Simulation summary

When the (311) surface of PdAl2 (Fm-3m) (5.3 Å film) is calculated with PBEsol, the E_vac − E_F is 4.47 eV. We ran MACE-MPA-0 (machine-learned potential) on Ta₅NbCN₂ (P1) and found that its bulk modulus K is 287 GPa.